Simulation summary

| Crystal | Symmetry | Case | Functional | Shortest distance from Si to the nearest Si [Å] | Shortest distance from Si to the nearest Ti [Å] | Shortest distance from Ti to the nearest Ti [Å] |
|---|---|---|---|---|---|---|
| TiSi | Pnma | randomly placed Ti atoms on Si sites, 6.2 per 100 lattice sites, or 12% of the Si sites | DFT (PBEsol) | 2.34 | 2.40 | 2.43 |